We ran GGA-PBE on SiGe$_{3}$ (#156) (-1.5% equibiaxial strain in (0001)) and found that its strain energy is 5.727 meV per atom and its mean biaxial stress (tension positive) is -2.747 GPa.

When TaGaSr$_{2}$O$_{6}$ (#87) (uniaxially strained by -2% along [001]) is calculated with PET-OMat-S (machine-learned potential), the strain energy is 3.108 meV per atom and the σ (uniaxial, tension positive) is -3.996 GPa.